First-principles data

At the DFT-r2SCAN level, Dy2OS2 in P21/c shows a 1D u_rms(Dy) at 0 K of 0.032 angstrom, a 1D u_rms(O) at 0 K of 0.053 angstrom and a 1D u_rms(S) at 0 K of 0.050 angstrom.
According to DFT-r2SCAN, KBiW₂O₈ in C2/c has a 1D u_rms(K) at 0 K of 0.065 angstrom, a 1D u_rms(Bi) at 0 K of 0.033 angstrom, a 1D u_rms(W) at 0 K of 0.029 angstrom and a 1D u_rms(O) at 0 K of 0.060 angstrom.
At the DFT-r2SCAN level, La₂HfO₅ in Pnma shows a 1D u_rms(La) at 0 K of 0.032 angstrom, a 1D u_rms(Hf) at 0 K of 0.028 angstrom and a 1D u_rms(O) at 0 K of 0.059 angstrom.
According to DFT-r2SCAN, Zr₄O₅N₂ in I4cm has a 1D u_rms(Zr) at 0 K of 0.032 angstrom, a 1D u_rms(O) at 0 K of 0.053 angstrom and a 1D u_rms(N) at 0 K of 0.051 angstrom.
According to r2SCAN+rVV10, TlGeS₂ in Pnma has a 1D u_rms(Tl) at 0 K of 0.049 angstrom, a 1D u_rms(Ge) at 0 K of 0.045 angstrom and a 1D u_rms(S) at 0 K of 0.060 angstrom.
According to r2SCAN+rVV10, Ag₂HgSiTe₄ in I4̄2m has a 1D u_rms(Ag) at 0 K of 0.055 angstrom, a 1D u_rms(Hg) at 0 K of 0.049 angstrom, a 1D u_rms(Si) at 0 K of 0.052 angstrom and a 1D u_rms(Te) at 0 K of 0.043 angstrom.
According to r2SCAN+rVV10, CsCeCuS3 in Cmcm has a 1D u_rms(Cs) at 0 K of 0.047 angstrom, a 1D u_rms(Ce) at 0 K of 0.035 angstrom, a 1D u_rms(Cu) at 0 K of 0.051 angstrom and a 1D u_rms(S) at 0 K of 0.052 angstrom.
According to r2SCAN+rVV10, MgCd₃Te₄ in P4̄3m has a 1D u_rms(Mg) at 0 K of 0.064 angstrom, a 1D u_rms(Cd) at 0 K of 0.049 angstrom and a 1D u_rms(Te) at 0 K of 0.043 angstrom.
According to DFT-r2SCAN, CaCuAs2O7 in P21/c has a 1D u_rms(Ca) at 0 K of 0.051 angstrom, a 1D u_rms(Cu) at 0 K of 0.042 angstrom, a 1D u_rms(As) at 0 K of 0.036 angstrom and a 1D u_rms(O) at 0 K of 0.061 angstrom.
At the DFT-r2SCAN level, paracelsian-type SrGa₂Si₂O₈ shows a 1D u_rms(Sr) at 0 K of 0.043 angstrom, a 1D u_rms(Ga) at 0 K of 0.038 angstrom, a 1D u_rms(Si) at 0 K of 0.042 angstrom and a 1D u_rms(O) at 0 K of 0.059 angstrom.
According to DFT-r2SCAN, Cs3NpO4(OH)2·3H2O in C2/c has a 1D u_rms(Cs) at 0 K of 0.049 angstrom, a 1D u_rms(Np) at 0 K of 0.034 angstrom, a 1D u_rms(O) at 0 K of 0.076 angstrom and a 1D u_rms(H) at 0 K of 0.139 angstrom.
At the DFT-r2SCAN level, ScCu₄In in F4̄3m shows a 1D u_rms(Sc) at 0 K of 0.047 angstrom, a 1D u_rms(Cu) at 0 K of 0.043 angstrom and a 1D u_rms(In) at 0 K of 0.037 angstrom.
At the DFT-r2SCAN level, CaMg₅Se₆ in C2/m shows a 1D u_rms(Ca) at 0 K of 0.051 angstrom, a 1D u_rms(Mg) at 0 K of 0.063 angstrom and a 1D u_rms(Se) at 0 K of 0.043 angstrom.
At the r2SCAN+rVV10 level, defect chalcopyrite CdGa₂Se₄ shows a 1D u_rms(Cd) at 0 K of 0.045 angstrom, a 1D u_rms(Ga) at 0 K of 0.045 angstrom and a 1D u_rms(Se) at 0 K of 0.044 angstrom.
According to DFT-r2SCAN, RhPTe in P213 has a 1D u_rms(Rh) at 0 K of 0.031 angstrom, a 1D u_rms(P) at 0 K of 0.043 angstrom and a 1D u_rms(Te) at 0 K of 0.031 angstrom.
According to DFT-r2SCAN, Zn2SiO5 in Imm2 has a 1D u_rms(Zn) at 0 K of 0.043 angstrom, a 1D u_rms(Si) at 0 K of 0.042 angstrom and a 1D u_rms(O) at 0 K of 0.061 angstrom.
At the DFT-r2SCAN level, Li3Sc(BO3)2 in P21/c shows a 1D u_rms(Li) at 0 K of 0.086 angstrom, a 1D u_rms(Sc) at 0 K of 0.041 angstrom, a 1D u_rms(B) at 0 K of 0.052 angstrom and a 1D u_rms(O) at 0 K of 0.057 angstrom.
At the DFT-r2SCAN level, BiGaSeO₆ in P3̄1c shows a 1D u_rms(Bi) at 0 K of 0.032 angstrom, a 1D u_rms(Ga) at 0 K of 0.037 angstrom, a 1D u_rms(Se) at 0 K of 0.032 angstrom and a 1D u_rms(O) at 0 K of 0.055 angstrom.
According to DFT-r2SCAN, V3Fe in Pm-3n has a 1D u_rms(V) at 0 K of 0.040 angstrom and a 1D u_rms(Fe) at 0 K of 0.038 angstrom.
At the DFT-r2SCAN level, CuAuSn in I4/mmm shows a 1D u_rms(Cu) at 0 K of 0.056 angstrom, a 1D u_rms(Au) at 0 K of 0.037 angstrom and a 1D u_rms(Sn) at 0 K of 0.040 angstrom.
According to DFT-r2SCAN, C14 ScRu₂ has a 1D u_rms(Sc) at 0 K of 0.047 angstrom and a 1D u_rms(Ru) at 0 K of 0.036 angstrom.
According to DFT-r2SCAN, CaO in P63/mmc has a 1D u_rms(Ca) at 0 K of 0.044 angstrom and a 1D u_rms(O) at 0 K of 0.057 angstrom.
According to DFT-r2SCAN, CuGaSiSe₄ in I4̄ has a 1D u_rms(Cu) at 0 K of 0.053 angstrom, a 1D u_rms(Ga) at 0 K of 0.044 angstrom, a 1D u_rms(Si) at 0 K of 0.049 angstrom and a 1D u_rms(Se) at 0 K of 0.043 angstrom.
At the r2SCAN+rVV10 level, SrGa₂Se₂S₂ in Cccm shows a 1D u_rms(Sr) at 0 K of 0.047 angstrom, a 1D u_rms(Ga) at 0 K of 0.044 angstrom, a 1D u_rms(Se) at 0 K of 0.044 angstrom and a 1D u_rms(S) at 0 K of 0.053 angstrom.
At the DFT-r2SCAN level, Co₈Al in I4/mmm shows a 1D u_rms(Co) at 0 K of 0.039 angstrom and a 1D u_rms(Al) at 0 K of 0.048 angstrom.
At the r2SCAN+rVV10 level, Rb2CuVS4 in Fddd shows a 1D u_rms(Rb) at 0 K of 0.055 angstrom, a 1D u_rms(Cu) at 0 K of 0.052 angstrom, a 1D u_rms(V) at 0 K of 0.044 angstrom and a 1D u_rms(S) at 0 K of 0.058 angstrom.
According to DFT-r2SCAN, Ba₃MgIr₂O₉ in P6₃/mmc has a 1D u_rms(Ba) at 0 K of 0.036 angstrom, a 1D u_rms(Mg) at 0 K of 0.050 angstrom, a 1D u_rms(Ir) at 0 K of 0.026 angstrom and a 1D u_rms(O) at 0 K of 0.058 angstrom.
At the DFT-r2SCAN level, Al₂(SeO₄)₃ in R3̄ shows a 1D u_rms(Al) at 0 K of 0.045 angstrom, a 1D u_rms(Se) at 0 K of 0.034 angstrom and a 1D u_rms(O) at 0 K of 0.061 angstrom.
According to DFT-r2SCAN, ZnGaAlSe₄ in I4̄ has a 1D u_rms(Zn) at 0 K of 0.048 angstrom, a 1D u_rms(Ga) at 0 K of 0.044 angstrom, a 1D u_rms(Al) at 0 K of 0.052 angstrom and a 1D u_rms(Se) at 0 K of 0.043 angstrom.
According to r2SCAN+rVV10, Nb₂NiSe₂S₄ in C2/m has a 1D u_rms(Ni) at 0 K of 0.045 angstrom, a 1D u_rms(Nb) at 0 K of 0.036 angstrom, a 1D u_rms(Se) at 0 K of 0.040 angstrom and a 1D u_rms(S) at 0 K of 0.049 angstrom.
According to r2SCAN+rVV10, Al₂BiP in I4̄2d has a 1D u_rms(Al) at 0 K of 0.054 angstrom, a 1D u_rms(Bi) at 0 K of 0.035 angstrom and a 1D u_rms(P) at 0 K of 0.050 angstrom.
At the DFT-r2SCAN level, B2 YIn in Pm-3m shows a 1D u_rms(Y) at 0 K of 0.044 angstrom and a 1D u_rms(In) at 0 K of 0.044 angstrom.